crystal & space group & case & functional & calculated band gap [eV] \\
\hline
GeSi2N4 & R3m, No. 160 & biaxially strained by +3.6% in the (11-20) plane & HSE06@PBE & 3.4 \\